DFT results

compound & functional & remark & d(Nb–C) at the transition state for the bond being cleaved [Å] & magnitude of the imaginary vibrational wavenumber at the saddle point, slab kept rigid [cm^-1] & transition-state net Bader charge of the adsorbate [e] & change in forward activation energy on including zero-point energy [eV] \\
\hline
reaction NbCp(CO)4* → Nb(CO)4* + (Cp)* on Si-terminated NbSi2(10-12) & rev-vdW-DF2 & the barrier may be far too high, as the path may not begin at the reactant's lowest pose & 2.74 & 50 & -1.43 & -0.07 \\